DFT results

When CdNH3I2 (Cm) is calculated with optB86b-vdW, the density is 4.43 g/cm³ and the energy above competing phases is -7 meV/atom. When Zn2Pd4Pr (I4/mmm) is calculated with r²SCAN, the density is 9.73 g/cm³, the energy above competing phases is 70 meV/atom and the states at Fermi level is 0.40 per eV per atom. When Ru2MnV (Fm-3m) is calculated with PBE, the density is 9.45 g/cm³, the energy above competing phases is -1 meV/atom, the cohesive energy is 5.84 eV/atom and the states at Fermi level is 0.76 per eV per atom. When Fe2Na2Cl9 (P-1) is calculated with r²SCAN+rVV10, the density is 2.29 g/cm³, the energy above competing phases is 106 meV/atom and the cohesive energy is 3.13 eV/atom. We ran PBE on AlNaI4 (F222) and found that its density is 1.70 g/cm³, its energy above competing phases is 18 meV/atom and its cohesive energy is 2.52 eV/atom. When VNbF6 (R-3) is calculated with r²SCAN+U+rVV10, the density is 3.98 g/cm³ and the energy above competing phases is -7 meV/atom. When AgRa2Sb (Fm-3m) is calculated with r²SCAN+rVV10, the density is 7.44 g/cm³, the energy above competing phases is 47 meV/atom and the cohesive energy is 3.08 eV/atom. We ran r²SCAN+rVV10 on SnBeNa2Se4 (C2) and found that its density is 4.05 g/cm³ and its cohesive energy is 3.47 eV/atom. We ran r²SCAN on Cr3Al3P2Te6 (R-3m) and found that its density is 5.16 g/cm³ and its cohesive energy is 3.38 eV/atom. We ran r²SCAN on TlPb2CmTe4 (I4/mmm) and found that its density is 8.16 g/cm³, its energy above competing phases is 47 meV/atom and its cohesive energy is 3.37 eV/atom. When HgK2O2 (I4/mmm) is calculated with PBE, the density is 4.59 g/cm³, the energy above competing phases is -250 meV/atom and the cohesive energy is 2.72 eV/atom. When Ni2BaSb2 (I4/mmm) is calculated with r²SCAN+rVV10, the density is 7.36 g/cm³, the cohesive energy is 4.12 eV/atom and the states at Fermi level is 0.523 per eV per atom.